Q: What does B3LYP-D4/C-PCM with 12 explicit outer waters give for the dication [In(C₅HF₆O₂)(H₂O)₄]²⁺ in water (octahedral, singlet, ligand bound by 2 carbonyl O; ligand, in any protonation state: hexafluoroacetylacetonate)?
A: The mean bond length from In to the ligand's carbonyl O is 2.196 Å, the mean In–O(water) bond distance is 2.172 Å, the number of hydrogen bonds donated to outer-sphere water molecules is 8 and the number of solute–outer water hydrogen bonds with the solute as acceptor is 1.